Crystal  Symmetry  System  Method  Remark  Result
pristine (-111) facet of m-HfO2  -  surface Hf atom (bonded to 6 O, and to S of the adsorbate; 1.1 Å below the adsorbate-free surface's top heavy atom) beside intact adsorbed EtSH, adsorbate coverage of 0.76 per nm²  HSE06 ΔSCF on r2SCAN+rVV10 geometries  its lab check passed, but had no case like this; its calibration, in a metal, may not carry over; at best metastable, as a reacted form is lower; less sure for a transition metal in a compound  core-level Hf 4f7/2 binding energy (from the vacuum level of the adsorbate-free surface, calibrated to one measured line) 21.72 eV
a-In-Zn-O (In:Zn = 1:1) containing an Cl_i defect  -  site optimized at q = -1 to chloride, Cl bound to In, Zn and Zn neighbors at 2.41, 2.61 and 2.80 Å respectively, ε_F at the CBM, Cl chemical potential from ½Cl2  HISS  a learned potential made the glass; not checked against measurements; one site in one model  formation energy (charge -1) -1.36 eV
low-density amorphous InGaZnO4 (5.53 g/cm³)  -  In atom (with a share of the trapped electrons; neighbours O at 2.13, 2.17, 2.21 and 2.27 Å; nearest metal In at 2.76 Å; 2.05 Å from the defect) at an O vacancy (charge 0; the missing O was bonded to 4 In; nearest metals In at 2.0 Å, In at 2.1 Å, In at 2.5 Å, In at 2.5 Å and Ga at 3.5 Å)  LAK on r2SCAN geometries  such values missed their lab check, which had only other elements; a learned potential made the glass  quadrupole coupling C_Q of ¹¹⁵In 244 MHz; field-gradient asymmetry η 0.89
product complex of the gas-phase ligand exchange Pt(CH3)2(cod) + AlCl3 → Pt(CH3)(cod)Cl + Al(CH3)Cl2  -  singlet; cod: 1,5-cyclooctadiene  ωB97M-V//ωB97X-D3(BJ)  not checked against measurements  enthalpy at 298 K relative to the separated reactants -102.2 kJ/mol
the reaction HCHO* → CH2* + O* on Ir(211)  -  -  rev-vdW-DF2  not checked against measurements  reaction energy (each species adsorbed separately) -0.66 eV
HF(ad) → F(ad) + H(ad) on PtSi(011) (Si termination, b < a < c)  -  -  RPBE//rev-vdW-DF2  -  activation barrier from the adsorbed reactant 0.40 eV; energy of the transition state relative to the gas-phase reactant 0.35 eV
wet-etch reaction in which aqueous HF2⁻ breaks the Si-Si bond of silicon modeled as a SiH2(OH)-SiH(SiH3)2 cluster  -  3 additional explicit water molecules, 1 M etchant, associative mechanism  ωB97M-V/C-PCM//B3LYP-D4  this method missed its lab check  Gibbs energy of the product complex relative to the separated reactants (25 °C) -99.3 kJ/mol
dissociation of adsorbed Ru(C2H5) into adsorbed Ru(CH3CH) and H on Ru(10-11)  -  -  RPBE//rev-vdW-DF2  -  activation barrier from the adsorbed reactant 0.96 eV
W-site-doped 2H-WS2 (P63/mmc) with an atomic ratio Nb/(W + Nb) of 4.17% (7.7×10²⁰ cm⁻³)  -  layered bulk crystal, periodic neutral dopants, pristine r2SCAN+rVV10 cell, no SOC  TASK on r2SCAN+rVV10 geometries  not checked against measurements  shift of the valence band edge on doping (aligned at the host's cores) 0.091 eV; spectral weight kept by the valence band edge 97 %; share of the valence band edge on Nb 3.8 %; shift of the conduction band edge on doping (aligned at the host's cores) 0.031 eV; spectral weight kept by the conduction band edge 96 %; share of the conduction band edge on Nb 0.8 %
one oxygen atom incorporated on the silicon sublattice in the outermost plane of the silicon-terminated (011) face of IrSi  -  lattice parameters b < a < c, O moves off the lattice site on relaxation  rev-vdW-DF2  a whole plane shifted sideways, so it may depend on the slab's size  height of O above the clean surface's top atoms 0.78 Å; displacement of O from the lattice site 1.72 Å; distance from O to the nearest Si 1.65 Å; distance from O to the nearest Ir 2.07 Å; Bader charge of O -1.18 e; largest displacement of a host atom 1.20 Å
chlorine substituting for oxygen in amorphous indium gallium zinc oxide (In:Ga:Zn = 4:2:3)  -  at an O site with original In–O bond lengths of 2.05, 2.10 and 2.11 Å, E_F at the CBM, referenced to ½Cl2 and ½O2  HSE06 (relaxed in HSE06)  a learned potential made the glass; not checked against measurements; one site in one model; includes a lasting rearrangement of the glass  formation energy (charge -1) 3.26 eV
the reaction MoO2Cl2* + SiI3* → MoO2Cl* + SiClI3* on Si-terminated Mo3Si(110)  -  -  rev-vdW-DF2  close to its periodic image, so may depend on the cell's size; further bonds break past the saddle  Mo-Cl distance in the transition state (breaking bond) 3.54 Å; Cl-Si distance in the transition state (forming bond) 3.33 Å; magnitude of the transition state's imaginary frequency (rigid slab) 36 cm-1; net Bader charge on the adsorbate in the transition state -3.21 e; zero-point correction to the forward barrier -0.02 eV
methylated amorphous SiO2 (a model of SiOCH), with 2.8 Si-CH3 and 1.4 OH per nm²  -  RuO4 adsorbed on a full inhibitor layer of butyl(dimethylamino)dimethylsilane (bound by SiMe2(nBu)(NMe2) + H* → SiC6H15* + C2H7N; 0.7 per nm²), 1.45 nm² cell  transition-state theory on r2SCAN+rVV10  not checked against measurements; one patch of a glass that a learned potential made; the slab may have a lower form; with estimated vibrations  Arrhenius activation energy of molecular desorption (250 °C) 0.40 eV; log10 of the prefactor of molecular desorption in s⁻¹ (250 °C) 15.4; log10 of the rate constant of molecular desorption in s⁻¹ (150 °C) 10.6; log10 of the rate constant of molecular desorption in s⁻¹ (250 °C) 11.5; log10 of the rate constant of molecular desorption in s⁻¹ (350 °C) 12.1
intermetallic Y5Ir2  C2/c  crystal structure from r²SCAN, cell edges b, c, a in order of increasing length  r2SCAN + Boltzmann transport with a constant mean free path  this method missed its lab check; a component's sign depends on the scattering that is assumed; the bands' parts of the mean Hall coefficient nearly cancel, so unequal scattering could change even its sign  ordinary weak-field Hall coefficient at 295 K (negative if electron-like) (averaged over directions) -2.45 ×10⁻¹⁰ m³/C
Pd adatom on a free-standing 1T-HfS2 monolayer containing a single top-layer S vacancy  -  binding site reached from above the sheet  r2SCAN+rVV10  this method missed its lab check  height above the sheet's mid-plane 1.59 Å
ZnO (P63mc) with Nb on 2.78% of the Zn sites (1.2×10²¹ cm⁻³)  -  periodic array of neutral dopants, at the undoped r2SCAN lattice, site symmetry m  DFT-r2SCAN  not checked against measurements; another form is close in energy, and other methods may prefer it  mean linear lattice strain if the cell were freed 0.367 %; lattice strain along c if the cell were freed -0.178 %; lattice strain perpendicular to c if the cell were freed 0.639 %; linear lattice strain per dopant density 3.12 Å³; calculated change in the band gap from the dopants' lattice strain alone -0.006 eV